Compound; System; Theory; Energy difference ΔE with respect to the unstrained lattice [meV atom⁻¹]; Mean in-plane stress (σxx + σyy)/2 (negative in compression) [N/m]
HfSeTe; 2D slab, +3% biaxial strain in its plane; PBE; 13.73; 1.751